An O atom (bonded to 2 In and 1 Ga; 3.89 Å from the defect) at interstitial H (charge -1; as H on metal; nearest metals Zn at 1.6 Å, Zn at 2.0 Å, Zn at 2.6 Å, Ga at 3.1 Å and Ga at 3.2 Å) in amorphous InGaZnO4 with a low mass density of 5.53 g cm⁻³ was studied in HSE06 on r2SCAN geometries (remark: such values missed their lab check; a learned potential made the glass; usually not the lowest form at this charge), where its ¹⁷O NMR quadrupolar coupling parameter C_Q equals 5.62 MHz.